crystal  symmetry  case  theory  result
MnHfF6  Fm-3m, no. 225  point defect Hf_i^{0}, 32-atom simulation cell  TASK  calculated maximum bandgap in the neighbourhood of the Fermi energy 2.021 eV; calculated energy gap between occupied and unoccupied states 2.021 eV
NiBi2F8  -  free-standing 2D crystal  HISS  calculated maximum bandgap in the neighbourhood of the Fermi energy 6.299 eV; calculated energy gap between occupied and unoccupied states 6.299 eV; maximum local spin moment 1.812 μ_B
BSiPN4  R3  neutral F interstitial, 49-atom cell  HSE  calculated maximum bandgap in the neighbourhood of the Fermi energy 5.523 eV; calculated energy gap between occupied and unoccupied states 0.000 eV
Y2Sc4InN7  Imm2, no. 44  point defect V_N^{0} (site 2 of 7), 28-atom simulation cell  mBEEF  calculated maximum bandgap in the neighbourhood of the Fermi energy 0.674 eV; calculated energy gap between occupied and unoccupied states 0.000 eV
Cd5Hg3Se4Te4  Pm  -  HSE  calculated maximum bandgap in the neighbourhood of the Fermi energy 0.558 eV; calculated energy gap between occupied and unoccupied states 0.558 eV
RuCd2C6N6  P-31m, no. 162  -  LAK  calculated maximum bandgap in the neighbourhood of the Fermi energy 3.324 eV; calculated energy gap between occupied and unoccupied states 3.324 eV
InGa2As3  P-4m2  neutral Ga interstitial, 24-atom cell  HSE  calculated maximum bandgap in the neighbourhood of the Fermi energy 0.232 eV; calculated energy gap between occupied and unoccupied states 0.000 eV
Sr3GeN3  R-3  neutral F interstitial, 28-atom cell  r2SCAN+rVV10  calculated maximum bandgap in the neighbourhood of the Fermi energy 0.766 eV; calculated energy gap between occupied and unoccupied states 0.000 eV